Calculated properties

methylated amorphous SiO2 with 2.8 Si-CH3/nm² and 1.4 OH/nm² (model of SiOCH), reaction O-H* + Ru(cymene)(chd) → O-Ru(chd)(cymene·H)* (Ru(cymene)(chd) = (1,3-cyclohexadiene)(p-cymene)ruthenium) at a full inhibitor layer of (dimethylamino)trimethylsilane (bound by SiMe3(NMe2) + H* → SiC3H9* + C2H7N; 0.7 per nm²), 1.45 nm² supercell, gas pressure 10 Pa / transition-state theory on ωB97M-V//r²SCAN+rVV10 (remark: not checked against measurements; an unconfirmed saddle; one patch of a glass that a learned potential made; the slab may have a lower form; with estimated vibrations) / decadic logarithm of the rate coefficient in s⁻¹ for reaction out of the adsorbed state at 250 °C -13.1
beta-Si3N4 (0001) with 6.0 OH and 6.0 NH groups per nm², reaction O-H* + Mo(NtBu)2(NMe2)2 → O-Mo(NtBu)(NHtBu)(NMe2)2* (Mo(NtBu)2(NMe2)2 = bis(tert-butylimido)bis(dimethylamido)molybdenum), 1.50 nm² supercell, gas pressure 10 Pa / transition-state theory on ωB97M-V//r²SCAN+rVV10 (remark: r2SCAN+rVV10 missed its lab check on sticking probabilities; a lower path may exist; the slab has a lower form; with estimated vibrations) / decadic logarithm of the rate coefficient in s⁻¹ for reaction out of the adsorbed state at 250 °C 5.0
2×1-reconstructed Si(100) with both atoms of each dimer terminated by one H apiece, reaction Si-H* + Mo(NMe2)4 → Si-NMe2* + MoH(NMe2)3 (Mo(NMe2)4 = tetrakis(dimethylamido)molybdenum), 1.18 nm² supercell, gas pressure 10 Pa / transition-state theory on rev-vdW-DF2//r²SCAN+rVV10 (remark: this method missed its lab check on sticking probabilities; an electron probably moves on adsorption; from a constrained structure, not a true saddle; with estimated vibrations) / decadic logarithm of the rate coefficient in s⁻¹ for reaction out of the adsorbed state at 250 °C 4.4
a-Al2O3 (7.2 OH/nm²), reaction [C2H2N3]H* + MoCl5 → [C2H2N3]MoCl4* + HCl at a full inhibitor layer of 1,2,4-triazole (bound by triazole + OH* → C2H2N3* + H2O; 2.7 per nm²), less one molecule per cell,, 1.11 nm² supercell, gas pressure 10 Pa / transition-state theory on rev-vdW-DF2//r²SCAN+rVV10 (remark: not checked against measurements; an unconfirmed saddle; one patch of a glass that a learned potential made; the slab has a lower form; with estimated vibrations) / decadic logarithm of the rate coefficient in s⁻¹ for reaction out of the adsorbed state at 400 °C -9.2
amorphous HfO2 with 6.7 OH per nm², reaction O-H* + MoCl5 → O-MoCl4* + HCl at a full inhibitor layer of butanethiol (bound by BuSH + OH* → C4H9S* + H2O; 3.3 per nm²), 1.19 nm² cell, gas at 10 Pa / transition-state theory on HSE06-D3(BJ)//r²SCAN+rVV10 (remark: not checked against measurements; from a constrained structure, not a true saddle; one patch of a glass that a learned potential made; the products lie above the transition state; with estimated vibrations) / decadic logarithm of the rate coefficient in s⁻¹ for reaction out of the adsorbed state at 400 °C 1.6
bare tungsten(110), reaction SiH3(NSi2H6) → SiH3* + NSi2H6*, 1.13 nm² supercell, gas pressure 10 Pa / transition-state theory on optB88-vdW//r²SCAN+rVV10 (remark: r2SCAN+rVV10 missed its lab check on sticking probabilities; with estimated vibrations) / decadic logarithm of the rate coefficient in s⁻¹ for reaction out of the adsorbed state at 250 °C 8.0
bare ruthenium(0001), reaction Hf(OtBu)4 → C16H35HfO4* + H* (by C-H scission; Hf(OtBu)4 = tetrakis(tert-butoxo)hafnium) at a full inhibitor layer of aniline (bound by aniline → C6H6N* + ½ H2; 1.9 per nm²), 1.57 nm² supercell, gas pressure 10 Pa / transition-state theory on rev-vdW-DF2//r²SCAN+rVV10 (remark: not checked against measurements; with estimated vibrations) / decadic logarithm of the rate coefficient in s⁻¹ for reaction out of the adsorbed state at 250 °C 3.2
bare copper(111), reaction [C4H9S]* + HfCp(NMe2)3 → NMe2* + [C4H9S]Hf(C5H5)(NMe2)2 (HfCp(NMe2)3 = (cyclopentadienyl)tris(dimethylamido)hafnium) at a full inhibitor layer of butanethiol (bound by BuSH → C4H9S* + ½ H2; 6.1 per nm²), less one molecule per cell,, 1.48 nm² supercell, gas pressure 10 Pa / transition-state theory on rev-vdW-DF2//r²SCAN+rVV10 (remark: not checked against measurements; a surface atom is drawn up, over an unknown barrier; an inhibitor lifts off the surface, over an unknown barrier; from a constrained structure, not a true saddle; with estimated vibrations) / decadic logarithm of the rate coefficient in s⁻¹ for reaction out of the adsorbed state at 250 °C -17.7